gaseous CuCp(OH), name: (cyclopentadienyl)(hydroxo)copper by B2GP-PLYP-D3(BJ)//ωB97X-D3(BJ) (remark: not checked against measurements) => ionization energy without geometry relaxation 8.58 eV, AIE 8.33 eV
gaseous ZrBr3, name: zirconium tribromide by ωB97M-V//ωB97X-D3(BJ) => ionization energy without geometry relaxation 7.93 eV
gaseous SnO(OH)2, name: dihydroxooxotin by r²SCAN-D4//ωB97X-D3(BJ) (remark: not checked against measurements) => ionization energy without geometry relaxation 9.96 eV, AIE 9.59 eV, EA_v 1.00 eV, electron affinity (adiabatic) 2.26 eV, vertical detachment energy of the anion 3.16 eV
gaseous TiCl2(OH), name: dichloro(hydroxo)titanium by CCSD(T)//ωB97X-D3(BJ) (remark: not checked against measurements; a large triples correction) => ionization energy without geometry relaxation 8.70 eV, AIE 8.45 eV